DFT results

Compound  Space group  expt.  Method  Result
Ta16AlC8As7  P-6m2, no. 187  -  r²SCAN  density 12.94 g/cm³; energy above competing phases 53 meV/atom; cohesive energy 7.25 eV/atom; states at Fermi level 0.29 per eV per atom
Li4GaF7  P-1, no. 2  -  r²SCAN+rVV10  density 3.22 g/cm³; energy above competing phases 33 meV/atom; cohesive energy 4.42 eV/atom
Cu2ZnSiS4  Pmn2_1, no. 31  density 3.94 g/cm³ (orthorhombic)  r²SCAN  density 4.04 g/cm³; energy above competing phases -15 meV/atom; cohesive energy 3.90 eV/atom
CuIn7Si4F24  P-43m, no. 215  -  PBE0  density 3.89 g/cm³; energy above competing phases 66 meV/atom
CaRh2Si  P6_3/mmc, no. 194  -  r²SCAN  density 6.82 g/cm³; energy above competing phases -1 meV/atom; cohesive energy 5.27 eV/atom; states at Fermi level 0.48 per eV per atom
GdCuAl  P-62m, no. 189  -  r²SCAN  density 7.11 g/cm³; energy above competing phases -33 meV/atom; cohesive energy 4.28 eV/atom; states at Fermi level 0.51 per eV per atom
Ni5Zn2Sb  I4/mmm  -  r²SCAN  density 9.38 g/cm³; energy above competing phases 27 meV/atom; cohesive energy 3.76 eV/atom; states at Fermi level 0.52 per eV per atom
Sr16Y8Ta7VO48  I4/m, no. 87  -  r²SCAN  density 6.22 g/cm³; energy above competing phases 30 meV/atom; cohesive energy 6.63 eV/atom